Calculated properties

At the r2SCAN+rVV10 level, perovskite-type BaSnO$_{3}$ ((001)-oriented film under -2% biaxial strain, space group I4/mcm) (remark: not checked against measurements) shows an average Ba bond length of 2.883 Å, a shortest nearest-neighbour bond length at Ba sites of 2.846 Å, an ECoN(Ba) of 11.9, a largest Ba displacement magnitude u$_{max}$ from ideal positions of 0.00 Å, an average Sn bond length of 2.041 Å and a shortest nearest-neighbour bond length at Sn sites of 2.021 Å.

According to r2SCAN+rVV10, perovskite BaTiO3 ((001) film clamped to the lattice of SrVO3, space group P4mm) (remark: not checked against measurements) has an average Ba bond length of 2.794 Å, a shortest nearest-neighbour bond length at Ba sites of 2.718 Å, an ECoN(Ba) of 10.9, a largest Ba displacement magnitude u$_{max}$ from ideal positions of 0.24 Å, an average Ti bond length of 1.895 Å and a shortest nearest-neighbour bond length at Ti sites of 1.799 Å.